DFT results

r2SCAN on HSE06 geometries gives iron replacing silicon in α-quartz silica in P3221, No. 154 (charge -1, spin 5/2, about C2 symmetry, nucleus: O with 2 Si at 1.60 to 1.62 Å, 4.34 Å from the atom with the most spin, mean of 2 alike) a ¹⁷O nuclear quadrupole coupling e²Qq/h of -4.98 MHz and an atomic spin population (Voronoi partitioning) of 0.004 electrons. RPBE ΔSCF on r2SCAN+rVV10 geometries predicts that a surface Ru atom (bonded to 9 Ru, and to F of the adsorbate; level with the adsorbate-free surface's top heavy atom) beside reacted SiMe3F (split into C2H6FSi (on Ru) and CH3 (on Ru)) on bare Ru(0001) surface (adsorbate coverage of 0.99 per nm²) (remark: its lab check passed, but had no case like this; other products may be lower) has a Ru 3d5/2 core-level binding energy relative to EF (calibrated against one experimental peak) of 279.79 eV and a Ru 3d5/2 chemical shift referenced to the substrate's own Ru 3d5/2 line of -0.20 eV. LAK on r2SCAN geometries predicts that an O atom (bonded to 2 Ga and 2 Zn; to 2 Ga and 1 Zn without the defect; 2.89 Å from the defect) at an O vacancy (charge +2; the missing O was bonded to 2 In and 2 Zn; nearest metals Zn at 1.7 Å, In at 2.6 Å, Ga at 3.0 Å, Zn at 3.1 Å and Zn at 3.2 Å) in amorphous In-Ga-Zn oxide (In:Ga:Zn = 1:1:2) (remark: such values missed their lab check; a learned potential made the glass; includes a lasting rearrangement of the glass) has a ¹⁷O NMR quadrupolar coupling parameter C_Q of 3.21 MHz. HSE06 on r2SCAN geometries gives an In atom (bonded to 5 O at 2.02 to 2.24 Å) in InGaZnO4 quenched into the amorphous state at 270 K ps⁻¹ (defect-free quenched configuration #2) (remark: such values missed their lab check, which had only other elements; a learned potential made the glass) a quadrupole coupling constant C_Q of ¹¹⁵In of 143 MHz. vdW-DF2 gives adsorbed SiF2 on bare W(110) (molecular adsorption, coverage 0.88 nm⁻²) (remark: the same calculation in r2SCAN+rVV10 missed its lab check) a binding energy to the surface (negative if bound) of -1.67 eV. scalar-relativistic LDA gives the Hf–Re pair (neutral atoms, isolated) (lowest state found, classical two-body scattering using the repulsive portion of V(R), COM collision energy) (remark: not checked against measurements) a transport cross section at 100 eV of 4.86 Å², a transport cross section at 300 eV of 3.39 Å², a transport cross section at 1000 eV of 2.09 Å² and a transport cross section at 3000 eV of 1.25 Å². ωB97M-V//ωB97X-D3(BJ) gives the reactant complex of the gas-phase ligand exchange Nb((CH3)3CN)(N(CH3)2)3 + AlH3 → NbH((CH3)3CN)(N(CH3)2)2 + AlH2(N(CH3)2) (singlet) (remark: not checked against measurements) a ΔH_298 with respect to the isolated reactants of -153.3 kJ mol⁻¹. r2SCAN meta-GGA gives cerium replacing hafnium in polar orthorhombic hafnium oxide in Pca21, No. 29 (remark: this charge state isn't settled) a closest cerium–oxygen distance, charge state +2 of 2.11 Å, an off-center displacement of Ce (charge state +2) of 0.14 Å, a closest cerium–oxygen distance, charge state +1 of 2.12 Å and an off-center displacement of Ce (charge state +1) of 0.11 Å.